{"compound": "monoclinic MgCdB4C4", "space_group": "P2/m, #10", "method": "PBEsol", "remark": "doubtful: the cell and its end members may not have kept one structure", "ΔH_mix relative to MgB2C2 (Pnnm) and CdB2C2 (Pnnm) [meV per atom]": 7.388}